DFT results

Calculations on a (110) slab of ScYN2 in P4/mmm (film 11.7 angstroms in thickness) with vdW-DF-C09 (remark: doubtful: it includes the strain energy of another functional's geometry) yield a surface energy of 1.3 J/m2.
With PBEsol, we obtain for a (100) slab of TiNiGeSi in Pmn21 (film 7.7 angstroms in thickness) a surface energy of 1.4 J/m2.